According to DFT-PBEsol, Suzuki phase MgLi6F8 ((110) plane strained biaxially by -1%) has a density of 2.702 g/cm^3, an average nearest-neighbor distance ⟨dNN⟩ of 1.981 Å, a shortest F nearest-neighbour distance of 1.935 Å, a maximum distance from F to its first-shell neighbors of 2.047 Å and an ε⊥ (normal to the (110) plane) of 0.523 %. According to rev-vdW-DF2, orthorhombic ordered HgS0.5Se0.5 (Amm2, no. 38) has a density of 8.933 g/cm^3, an average nearest-neighbor distance ⟨dNN⟩ of 2.709 Å, a unit-cell edge length a of 3.843 Å, a b lattice parameter of 3.758 Å, a lattice constant c of 13.18 Å and a d_avg (Hg site to first-shell neighbours) of 2.826 Å. At the DFT-PBEsol level, orthorhombic vanadium molybdenum nitride (VMoN2) (Pmm2, no. 25) shows a density of 7.929 g/cm^3, an average nearest-neighbor distance ⟨dNN⟩ of 2.093 Å, a unit-cell edge length a of 2.720 Å, a b lattice parameter of 2.794 Å, a lattice constant c of 4.820 Å and a mean V-site bond distance (CN = 6) of 2.085 Å. Measurements on Nb3Si (Pm-3n) find a = 5.12 Å (A15, metastable, made by explosive compression). Measurements on Nb3Si (Ni3P type) find a density of 7.3 g/cm³. According to DFT-PBEsol, Cr3Si-type Nb3Si has a density of 7.869 g/cm^3, an average nearest-neighbor distance ⟨dNN⟩ of 2.604 Å, a unit-cell edge length a of 5.059 Å and a mean Si-site bond distance (CN = 12) of 2.828 Å. According to DFT-PBEsol, monoclinic tungsten aluminum boride (WAlB3) (Cm, no. 8) has a density of 7.937 g/cm^3, an average nearest-neighbor distance ⟨dNN⟩ of 1.993 Å, a unit-cell edge length a of 7.743 Å, a b lattice parameter of 3.071 Å, a lattice constant c of 4.962 Å and an angle β between the conventional lattice vectors a and c of 120.4 deg. At the DFT-PBEsol level, orthorhombic Ti2SiO (Cmmm, no. 65) shows a density of 4.293 g/cm^3, an average nearest-neighbor distance ⟨dNN⟩ of 2.138 Å, a unit-cell edge length a of 5.355 Å, a b lattice parameter of 7.281 Å, a lattice constant c of 2.774 Å and a mean Si-site bond distance (CN = 8) of 2.679 Å. As measured, Ga2CdS4 (I-4) has a density of 4.03 g/cm³ (defect chalcopyrite) and a = 5.577, c = 10.08 Å (defect chalcopyrite, 298 K). At the DFT-PBE level, defect chalcopyrite Ga2CdS4 (I-4, no. 82) shows a density of 3.831 g/cm^3, an average nearest-neighbor distance ⟨dNN⟩ of 2.346 Å, a unit-cell edge length a of 5.640 Å and a mean S-site bond distance (CN = 3) of 2.396 Å. At the DFT-PBE level, orthorhombic W-Ta compound W2Ta (Fmmm, no. 69) shows a density of 18.15 g/cm^3, an average nearest-neighbor distance ⟨dNN⟩ of 2.752 Å, a unit-cell edge length a of 3.213 Å, a b lattice parameter of 4.588 Å, a lattice constant c of 13.62 Å and a mean Ta-site bond distance (CN = 8) of 2.804 Å.